DFT results

With GGA-PBE, we obtain for bismuth substituting for selenium (next to 2 Hf and 1 Ta) in a sheet of HfSe4Ta (dopant: Bi, 12.5%) a D(E) averaged from about 0.4 eV below to about 0.4 eV above E_F of 0.406 states/eV per atom.

With GGA-PBE, we obtain for the (100) surface plane of Ag2AlCu [I-4m2] (5.7 Å thin film) (remark: doubtful: it includes the strain energy of another functional's geometry) a specific surface energy of 1.1 J m⁻².

With GGA-PBEsol, we obtain for the (100) surface plane of AlB2N3 [I-4m2] (8.1 Å thin film) a calculated E_gap of 1.5 eV.

Calculations on the (100) surface of FeB-type HfSi [Pnma] (13.6 Å film) with GGA-PBEsol yield an average nearest-neighbor distance ⟨d_NN⟩ of 2.551 angstrom, a film thickness (nucleus to nucleus) of 12.05 angstrom and a shortest nearest-neighbor distance of 2.424 angstrom.